Calculated properties

At the DD-PBE0 on HSE06 geometries level, Ru replacing Zr ($\mathrm{Ru_{Zr}}$) in monoclinic ZrO$_{2}$ (charge -3, spin 1/2, about C1 symmetry, nucleus: Zr with 7 O at 1.98 to 2.30 Å, 3.65 Å from the atom with the most spin) (remark: this charge is never the stable one) shows a local spin population from Voronoi analysis of 0.008 electrons.

At the HSE06 level, a Rh interstitial defect ($\mathrm{Rh_{i}}$) in 4H-SiC (4H polytype, charge +2, spin 1/2, about Cs symmetry, nucleus: Si with 4 C at 1.86 to 1.88 Å, 4.05 Å from the atom with the most spin) shows a local spin population from Voronoi analysis of 0.036 electrons, a net s-electron spin within the atom's projector augmented-wave sphere of 0.007 electrons, a p-orbital spin population in the atom's PAW sphere of 0.022 electrons and an atomic d spin population ρ$_{d}$ (PAW sphere) of 0.002 electrons.